neutral VV center in 3C-SiC with Ge at the side site and Sn at the back site under (+2, +2, +1)% strain by VASP (PBE) -> zero-field splitting parameter D 1416 MHz, A_iso(¹³C, C1) 77.3 MHz, ¹³C dipolar hyperfine coupling b at C1 20.1 MHz
VV⁰ in 3C-SiC with side Ge and back Ge+Sn at (+2, +2, −2)% strain by our DFT code (PBE, 216 sites) -> zero-field splitting parameter D 780.7 MHz, A_iso(¹³C, C1) 70.2 MHz, ¹³C dipolar hyperfine coupling b at C1 21.7 MHz
NV⁻ (diamond host, strain (+1.25, +1.25, 0)%) by PBE spin-spin tensor -> zero-field splitting parameter D 2813 MHz